Calculated properties

According to r2SCAN, an O atom (bonded to 2 In and 1 Ga; to 3 In and 1 Ga without the defect; 2.84 Å from the defect) at an O vacancy holding one H (charge +1; as H on metal; the missing O was bonded to 2 In and 2 Zn; nearest metals Zn at 1.7 Å, Zn at 2.0 Å, In at 2.1 Å, In at 3.0 Å and In at 3.5 Å) in amorphous InGaZnO4 quenched at 270 K/ps (remark: not checked against measurements; a learned potential made the glass; without the cell's charged background, about 0.2 eV higher per unit of positive charge; with the core hole its sign may differ) has a ΔEB(O 1s, initial state) with respect to the pristine-film O average of -0.15 eV and an O 1s binding energy shift in the initial-state approximation, relative to the same atom without the defect of -0.17 eV.